First-principles data

[DFT-r2SCAN] V3SnSb2 (11-1) (P21/m): surface energy = 0.85 J/m²
[r2SCAN+rVV10] Hf2O3Se (P21/m): formation energy = -3.23 eV per atom
[r2SCAN+rVV10] Ag2Cu2O(SeO4) (P4/mbm): volume = 11.6 Å³ per atom
[DFT-r2SCAN] SrAgAl (Pnma): density = 4.99 g/cm³, energy above competing phases = 25 meV/atom, cohesive energy = 3.02 eV/atom, states at Fermi level = 0.35 per eV per atom
[DFT-HSE06] MnFeF6 (P-3): largest atomic moment = 4.13 μB, magnetisation = 0.22 T, lead of parallel spins over the best other order = -35 meV per magnetic atom
[r2SCAN+rVV10] Ge2MoS7 (C2/m): calculated least direct gap = 0.37 eV
[r2SCAN+U+rVV10] Cu3MnTc4O12 (Im-3): formation energy = -1.47 eV per atom
[DFT-r2SCAN] manganese disilicide (C2/m): formation energy = -0.23 eV per atom
[r2SCAN+rVV10] Cu2Ta2Se5 (P2): volume = 21.8 Å³ per atom
[DFT-r2SCAN] ErY3Cu4Ge4 (P63mc): volume = 18.9 Å³ per atom
[r2SCAN+rVV10] CuPt3CrS5 (Imm2): volume = 18.4 Å³ per atom
[DFT-HSE06] NbNSe (Pmmn): calculated band gap = 0.05 eV
[DFT-r2SCAN] MgZr2CN2 (R3m), (01-15) surface (remark: may be polar): surface energy = 1.54 J/m²
[DFT-r2SCAN] diiron silicide (P-3m1): bulk modulus = 242 GPa
[r2SCAN+rVV10] CuNiFeKrS4 (P21/m): volume = 22.9 Å³ per atom
[DFT-r2SCAN] Rb2HgP (R-3m): bulk modulus = 17 GPa
[r2SCAN+rVV10] Sn2SiO4 (C2): formation energy = -2.03 eV per atom
[r2SCAN+U] TiV2O4 (Cm): formation energy = -2.64 eV per atom
[r2SCAN+rVV10] CdOI2 (Pc): volume = 28.3 Å³ per atom
[DFT-r2SCAN] In2Si (Cmcm): net magnetic moment = 0.00 μB per atom
[r2SCAN+U] InMoO3 (Pnma): volume = 12.0 Å³ per atom
[DFT-r2SCAN] Mn2IrCuSb2 (I-42d): shear modulus = 43 GPa, Young's modulus = 114 GPa
[r2SCAN+rVV10] tetraphosphorus decasulfide (R3c): calculated least direct gap = 3.04 eV
[DFT-r2SCAN] Ti4MoNi3 (Pmma): bulk modulus = 163 GPa